At the vdW-DF-C09 level, orthorhombic Mn2Ir5Rh5 (No. 47) (+4.5% shear strain between [010] and [100]) shows an electronic DOS in a window of about ±0.4 eV centered on the Fermi energy of 1.050 states/eV per atom, a near-E_F spin polarization of 22.12 % and a maximum local spin moment of 2.667 μ_B.
According to DFT-LDA, hexagonal TaTi3Se6Te2 (No. 187) (on the lattice of TaMo3Se6Te2) has an electronic DOS in a window of about ±0.4 eV centered on the Fermi energy of 0.615 states/eV per atom.